Crystal	Case	Method	Remark	Result
bare tetragonal SrTiO3(001), TiO2-ended	ordered monolayer of the phosphonic acid C8H19O3P (R-PO(OH)2 → RPO3H* + H*, R = octyl, H* on a surface anion)	r²SCAN+rVV10 on rev-vdW-DF2 geometries	not checked against measurements; a small difference, which magnifies errors	differential reaction energy per molecule from 2.20 to 3.30 molecules/nm² (negative = favorable) -4.3 eV
perovskite BaZrO3 with 1 Zn for Zr and 1 O vacancy in 8 formula units	lowest arrangement found, stress-free, space group Cm, pseudocubic axes a ≤ b ≤ c	LDA	not checked against measurements	a 4.127 Å; unit-cell edge length b 4.127 Å; unit-cell dimension c 4.138 Å; V_cell/Z 70.49 Å3; average M–X–M angle between connected octahedra 169.5 degrees; largest deviation of α, β or γ from 90° 0.1 degrees
C diffusion along the coherent interface of Rh(111) with Ru(0001)	commensurate 1:1 supercell, rotated 0°, with Ru strained -0.6%/-0.6%	RPBE	the same calculation in r2SCAN missed its lab check; an idealized interface	ΔE_sub of C relative to the most stable C state there 1.30 eV; relative stability of the C interstitial (energy above the lowest-energy C state there) 0.00 eV
aqueous cleavage of the Si-N bond of Si(NHSiH3)(NH2)2-NH2 (a cluster model of silicon nitride) by the HO2⁻ anion with its O-O bond intact	3 extra explicit H2O, [etchant] = 1 M, associative pathway	PBE0-D3(BJ)/SMD//B3LYP-D4	this method missed its lab check	G(product complex) − G(separated reactants) at 25 °C -21.7 kJ mol⁻¹